{"compound": "VNi5Pt6", "space_group": "Cmmm", "method": "r²SCAN + spin-orbit coupling", "magnetocrystalline anisotropy constant [MJ/m³]": 2.04, "magnetic anisotropy energy (MAE) [meV per magnetic atom]": 0.34, "magnetocrystalline anisotropy field μ₀H_A [T]": 16, "magnetic hardness parameter": 4.89, "upper limit of the energy product [kJ/m³]": 21, "magnetization due to electron spin [T]": 0.33}